First-principles data

* CoSi2 (space group Fm-3m), cleavage through a sheet of interstitial O in the (111) plane, fluorite-type structure, 2.05 O per nm² or 1 per 4 primitive cells of the plane, neutral cell, cut between atomic planes 1.53 Å apart, with Si outermost on both sides: r²SCAN (remark: not checked against measurements) change in the work of rigid separation from the pure host value, per oxygen atom 0.07 eV, σ_max of the rigid traction–separation curve 30.8 GPa, relative change in peak traction with respect to the pure crystal 0.2 %